Computed values

compound; symmetry; case; theory; remark; result
Rb4IrO4; C2/m; neutral Rb vacancy (4-fold site), 36-atom cell; r²SCAN0; doubtful; calculated largest spacing between adjacent energy levels near the Fermi level 1.372 eV
trigonal Sn3Ge3Se5Te; P3m1, No. 156; -; N12-SX; -; "calculated largest spacing between adjacent energy levels near the Fermi level 0.286 eV; calculated energy gap between occupied and unoccupied states 0.286 eV"